First-principles data

When a (101) slab of rammelsbergite (NiAs2) (As-terminated, with Ni beneath) is calculated with r2SCAN, the mean tensile surface stress (τ_11 + τ_22)/2 is 0.0 N/m.